- a Ga vacancy with added 2 H near the interface of amorphous SiO2 on amorphous InGaZnO4, 2.6 Å into the amorphous InGaZnO4 from interface 1: HSE06 (remark: one site in one model; includes a wider rearrangement of the stack; not checked against measurements) interstitial-H binding energy (positive if bound) relative to 2 separate H_i 6.0 Å into amorphous InGaZnO4, Fermi energy at the a-InGaZnO4 gap center 1.23 eV, Eb (positive = bound) vs. 2 isolated interstitial H atoms 6.0 Å into a-InGaZnO4, EF at the CBM of a-InGaZnO4 1.93 eV